ωB97X-D3(BJ) predicts that the transition state of the gas-phase silylation CoCl2 + SiH2Cl2 → Co(SiHCl2)Cl + HCl (quartet path) has a breaking cobalt–chlorine bond distance of 2.49 angstrom, an order of the breaking cobalt-chlorine bond from Mayer analysis of 0.34, a breaking hydrogen–silicon bond distance of 3.68 angstrom, an order of the breaking hydrogen-silicon bond from Mayer analysis of 0.00, a Co-Si distance (forming bond) of 3.23 angstrom and a Co–Si Mayer bond order (forming bond) of 0.05. ωB97X-D3(BJ) gives the reactant complex of the gas-phase ligand exchange Co(tmeda)Cl2 + Al(C2H5)3 → Co(tmeda)(C2H5)Cl + Al(C2H5)2Cl (quartet; tmeda: tetramethylethylenediamine) a r_Co–Cl (bond cleaved in the reaction) of 2.28 angstrom, a Co-Cl MBO (bond broken on reaction) of 0.66, a r_Al–C (bond cleaved in the reaction) of 1.99 angstrom, an Al-C MBO (bond broken on reaction) of 0.94, a Co-C bond distance (bond that forms during the reaction) of 3.36 angstrom and a Co–C Mayer BO (bond made in the reaction) of 0.05.